[HISS] β-Si3N4, C–vacancy complex (C_Si–Va_N), on the N site with 3 Si neighbours at a mean 1.74 Å, net spin 0 μB at charge -1 and 1 μB at charge -2, in a metastable form at charge -1 (remark: such barriers missed their lab check, and real ones can be far lower): classical thermal barrier for electron capture from the 1D configuration-coordinate model, starting charge state -1 = 0.55 eV, Marcus-theory energy barrier to electron capture, initial charge -1 = 0.49 eV
[HSE06 on r2SCAN geometries] amorphous ternary oxide containing indium and gallium in a mole ratio of 2 to 1, O atom (bonded to 4 In; 1.94 Å from the defect) at an O vacancy (charge +2; the missing O was bonded to 2 In and 1 Ga; nearest metals In at 2.0 Å, In at 2.1 Å, Ga at 2.4 Å, In at 2.9 Å and Ga at 3.4 Å) (remark: such values missed their lab check; a learned potential made the glass; includes a lasting rearrangement of the glass): oxygen-17 quadrupolar coupling C_Q = -2.42 MHz
[r2SCAN + T-matrix and Boltzmann transport] zinc-blende InP (F-43m), K dopant on an In site, charge -2, K relaxed off the site, no free-carrier scattering (remark: this method missed its lab check on dopants that give free carriers; the defect's scattering is probably a little low): lattice heat conductivity for 1 × 10¹⁷ defects per cubic centimetre at room temperature = 62.8 W/m-K, lattice thermal conductivity at room temperature for a defect concentration of 1 × 10¹⁸ cm⁻³ = 54.1 W/m-K, κ_lat(300 K) at a defect concentration of 1×10¹⁹ cm⁻³ = 33.8 W/m-K, lattice thermal conductivity κL (300 K, 1e20 defects/cm³) = 16.0 W/m-K, lattice thermal conductivity at room temperature for a defect concentration of 1 × 10²¹ cm⁻³ = 5.90 W/m-K
[r2SCAN] heavily doped AlAs (F-43m) with 3.12% substitution of Al by Cd ([Cd] = 6.8×10²⁰ cm⁻³), periodic array of neutral dopants, at the undoped r2SCAN lattice, no spin-orbit coupling (remark: not checked against measurements): Fermi level position below the valence band maximum = 0.118 eV, energy difference between the conduction band edge and the Fermi level (Ec − EF) = 1.840 eV
[PBEsol] α-cristobalite SiO2(101) slab bearing 4.9 single silanols (≡Si-OH) per square nanometer of surface, band of the O-H stretch of OH bonded to Si (one mode per cell) at the reacting site before the step B-O-H* + Hf(NMe2)4 → B-O-Hf(NMe2)3* + HNMe2 (earlier: BCl3 binds at O-H and loses Cl as HCl, then H2O replaces the grafted group's Cl with OH, releasing HCl (twice)), 1.6 nm² cell (remark: such values missed their lab check in r2SCAN+rVV10): harmonic vibrational wavenumber ν̃ = 3655 cm-1
[LAK with a full core hole on r2SCAN geometries] amorphous ternary oxide containing gallium and zinc in a mole ratio of 1 to 5, O atom (of a hydroxyl; neighbours Ga at 1.89 Å (which has 4 O), Zn at 1.96 Å (4 O); H at 0.988 Å; 0.99 Å from the defect) at interstitial H (charge +1; as a hydroxyl; nearest metals Ga at 2.3 Å, Zn at 2.6 Å, Ga at 2.7 Å, Zn at 2.9 Å and Zn at 3.1 Å), 1 eV broadening, energy scale calibrated to ZnO's measured peak (remark: not checked against measurements; a learned potential made the glass): O K-edge XANES peak cross-section (only peak) = 1.65 Mb
[RPBE//r2SCAN+rVV10] hydroxylated monoclinic HfO2(-111) with 2.3 terminal and 2.3 bridging OH/nm², reaction OH* + CF3COOH → O2CCF3* + H2O (surface group's replacement), 1.31 nm² cell (remark: not checked against measurements; a barrierless path may exist; a higher saddle may lie on the way; the saddle covers only a later part of the step; the saddle covers only part of the step; the saddle may be that of another motion): backward barrier from the adsorbed products = 0.32 eV
[DD-RSH-CAM] ordered Ga0.25Al0.75P (P-43m), Pd interstitial defect, an ordered alloy (remark: a lower state may be missing; less sure for a partly filled d or f shell; this method missed its lab check): (0/+) donor level above the valence band = 0.26 eV, (0/+) donor level below the conduction band = 2.20 eV